First-principles data

According to r2SCAN+D3(BJ)-ATM, LaPdGeN (P4/nmm) has a formation energy of -1.1 eV/atom. According to DFT-HSE06, Ge4TeSeS4 (P1) (remark: doubtful: it relaxed to a cell whose proportions differ from the given one's by over 8%) has a formation energy of -0.2 eV/atom.